Simulation summary

CdS [R3m], at 6 GPa
functional: GGA-PBEsol
harmonic average of the effective mass of holes over crystal directions: 0.333 mₑ
measured: CdS (P63mc) at ambient pressure: hole mass = 0.8 m_e (300 K)

Li2SiF6 [P321]
functional: r²SCAN
remark: doubtful
harmonic average of the effective mass of holes over crystal directions: 4.671 mₑ

Sc2SiO5 [Pnma]
functional: GGA-PBEsol
remark: doubtful
harmonic average of the effective mass of holes over crystal directions: 4.676 mₑ

Al1 Ge1 O5 Y1 [Pbam], under +1.12% shear between [100] and [001]
functional: GGA-PBEsol
remark: doubtful
harmonic average of the effective mass of holes over crystal directions: 1.300 mₑ

Ni2In-type BaF2, at p = 12 GPa
functional: LDA
harmonic average of the effective mass of holes over crystal directions: 1.830 mₑ

ZrMo2O8 [P-3m1]
functional: rev-vdW-DF2
remark: doubtful
harmonic average of the effective mass of holes over crystal directions: 3.222 mₑ

YLuIn2O6 [P-3m1]
functional: r²SCAN
remark: doubtful
harmonic average of the effective mass of holes over crystal directions: 2.147 mₑ

Ga6 In1 N7 [R3m], under uniaxial strain of -1% in the [1-100] direction
functional: r²SCAN
harmonic average of the effective mass of holes over crystal directions: 0.599 mₑ
energy difference ΔE with respect to the unstrained lattice: 1.031 meV per atom
applied uniaxial stress (σ > 0 for tension): -2.589 GPa

Cs1 Na2 Sb1 Se4 [I-42m], under uniaxial strain of +0.8% in the [100] direction
functional: PBEsol+D3(BJ)
harmonic average of the effective mass of holes over crystal directions: 1.673 mₑ

MgPbP2 [I-42d]
functional: GLLB-SC
harmonic average of the effective mass of holes over crystal directions: 0.276 mₑ

BaSrLaBiO6 [Cm]
functional: vdW-DF-C09
harmonic average of the effective mass of holes over crystal directions: 1.756 mₑ

C18H16O4S2 [P2_1/c], at p = 4 GPa
functional: rVV10
remark: doubtful: the cell isn't fully relaxed
harmonic average of the effective mass of holes over crystal directions: 2.163 mₑ

Pt2 Se6 Zr1 [C2/m], (001) biaxial strain, ε = -1.2%
functional: rev-vdW-DF2
remark: doubtful: the gap is so narrow that the bands may be inverted
harmonic average of the effective mass of holes over crystal directions: 0.477 mₑ

O3 Pb1 Zr1 [P2_1/m], under uniaxial strain of +2.4% in the [010] direction
functional: r²SCAN
harmonic average of the effective mass of holes over crystal directions: 1.005 mₑ
energy difference ΔE with respect to the unstrained lattice: 3.033 meV per atom
applied uniaxial stress (σ > 0 for tension): 3.001 GPa

C5H10N2O7P2 [P-1]
functional: rVV10
remark: doubtful
harmonic average of the effective mass of holes over crystal directions: 3.770 mₑ

InSiO3 [P-31m], -2% uniaxial strain along [1-100]
functional: GGA-PBEsol
harmonic average of the effective mass of holes over crystal directions: 0.960 mₑ
energy difference ΔE with respect to the unstrained lattice: 3.284 meV per atom
applied uniaxial stress (σ > 0 for tension): -3.724 GPa